formula & case & functional & remark & ¹⁷O C_Q [MHz] \\
\hline
amorphous InGaZnO4 (cooled at 3 K/ps) & O atom (bonded to 3 Ga and 1 Zn; 2.73 Å from the defect) at interstitial H (charge -1; as H on metal; nearest metals Zn at 1.6 Å, Zn at 1.9 Å, In at 2.5 Å, Zn at 2.7 Å and In at 2.8 Å) & HSE06 on r2SCAN geometries & such values missed their lab check; a learned potential made the glass; usually not the lowest form at this charge; includes a lasting rearrangement of the glass & -2.82 \\